First-principles data

r²SCAN+rVV10 predicts that 2H-SnS2 in P-3m1 has an average electron effective mass of 0.46 m_0.
r2SCAN meta-GGA gives Pd₈Ge₂P in C2/m an elastic modulus c46 of 16.1 GPa.
r2SCAN meta-GGA predicts that intermetallic TaV₂Pd₈ in C2/m has a largest sphere-integrated spin magnetic moment of 1.77 μB.
r²SCAN+rVV10 gives EuHI in P4/nmm a magnetic moment on the europium atom of 6.71 μB and a magnetic moment on the iodine atom of -0.03 μB.